Calculated properties

Q: What does r²SCAN+SOC give for neutral F at an interstitial site in Ga2Al3As4Sb [Imm2] (30-atom supercell, elemental reference states) (remark: doubtful: it includes the strain energy of another functional's geometry)?
A: The E_form is -3.04 eV.

Task: estimate the r2SCAN result for a neutral Ga-on-As antisite (site 3 of 4) in Ga6AlAs7 [Imm2] (28-atom supercell, elemental reference states).
Answer: E_form 2.34 eV